compound  space group  system  method  remark  Seebeck coefficient at 900 K (doping 1e+18 per cm³) [μV/K]  Seebeck coefficient at 900 K (doping 1e+19 per cm³) [μV/K]  Seebeck coefficient at 900 K (doping 1e+20 per cm³) [μV/K]  Seebeck coefficient at 900 K (doping 1e+21 per cm³) [μV/K]
AgInSe2  R3m, #160  holes  r²SCAN+SOC  The undoped crystal's own electrons and holes change the coefficient by 10 μV/K or more up to 10²⁰ per cm³ at 300 K, up to 10²¹ at 600 K and up to 10²¹ at 900 K, and the second set's often at heavier doping and lower temperature too. Those values, of which some even have their sign reversed, hang on the overlap, and on giving electrons and holes the same relaxation time. r2SCAN can close a real gap. HSE06 gives these bands no gap  -17  -16  -7  62
MgS2O6F2  P-3, #147  holes  r²SCAN+SOC  The holes are so heavy that they may hop rather than move in bands, which the calculation assumes  912  714  515  315
P-AuBr  -  electrons  HSE06+SOC  -  -711  -514  -323  -158
Cs2Pt3S4  Fmmm, #69  holes  r²SCAN+SOC  -  765  568  370  174
YGeF7  P2_1, #4  electrons  HSE06+SOC  -  -601  -404  -213  -59
Ca2MgWN4  Pmn2_1, #31  holes  HSE06+SOC  -  786  587  390  199
SrCaSn2O6  Pmn21  holes  r²SCAN+SOC  -  833  635  437  241
HoNiSb  F-43m  holes  HSE  -  72  186  199  70
Cu2MgSiTe4  I-42m, #121  holes  HSE06+SOC  -  614  417  230  97
K4PbF6  R-3c, #167  holes  HSE06+SOC  The holes are so heavy that they may hop rather than move in bands, which the calculation assumes  806  607  408  205
ErAgSn  P6_3mc, #186  holes  r²SCAN+SOC  The undoped crystal's own electrons and holes change the coefficient by 10 μV/K or more up to 10²⁰ per cm³ at 300 K, up to 10²⁰ at 600 K and up to 10²¹ at 900 K, and the second set's often at heavier doping and lower temperature too. Those values, of which some even have their sign reversed, hang on the overlap, and on giving electrons and holes the same relaxation time. r2SCAN can close a real gap. In the DFT code and without spin-orbit coupling, HSE06 gives these bands no gap  -31  -31  -29  14
SrBiO2Cl  Cmcm  holes  HSE06+SOC  -  765  567  368  167